First-principles data

(100)-oriented orthorhombic perovskite NbSrO3 surface, 11.3 Å thick layer by r2SCAN → density of states within about 0.2 eV of the Fermi energy 0.407 states/eV per atom
(001)-oriented tetragonal Pd4CaGe2 surface [P42/mnm, #136], 9.6 Å thick layer by r2SCAN → density of states within about 0.2 eV of the Fermi energy 0.609 states/eV per atom
orthorhombic CuIr2Sr2Si3 [Amm2, #38] by PBEsol → density of states within about 0.2 eV of the Fermi energy 0.483 states/eV per atom, VRH shear modulus G 63.56 GPa, Young's modulus (Voigt–Reuss–Hill average) 160.5 GPa, isotropic Poisson ratio (VRH) 0.263, longitudinal acoustic velocity (polycrystalline average) 4.990 km s⁻¹, transverse elastic wave velocity in the polycrystal 2.831 km s⁻¹
trigonal In2AgNi2 [P-3m1, #164] by PBEsol → density of states within about 0.2 eV of the Fermi energy 0.530 states/eV per atom, VRH shear modulus G 36.99 GPa, Young's modulus (Voigt–Reuss–Hill average) 100.2 GPa, elastic stiffness coefficient c11 164.3 GPa, elastic stiffness coefficient c12 107.2 GPa, elastic stiffness coefficient c13 68.22 GPa
(0001)-oriented hexagonal Cu3Zr surface [P63/mmc, #194], 6.3 Å thick layer by WC → density of states within about 0.2 eV of the Fermi energy 0.958 states/eV per atom
La2GaTe [Cmcm], (001) surface, 8.7 Å film by r²SCAN+SOC → density of states within about 0.2 eV of the Fermi energy 0.779 states/eV per atom
(001)-oriented orthorhombic PtScMg surface [Pnma, #62], 4.1 Å thick layer by r2SCAN (remark: doubtful) → density of states within about 0.2 eV of the Fermi energy 0.533 states/eV per atom
(11-20)-oriented rhombohedral AlPtLa2 surface [R3m, #160], 9.1 Å thick layer by optPBE-vdW → density of states within about 0.2 eV of the Fermi energy 1.037 states/eV per atom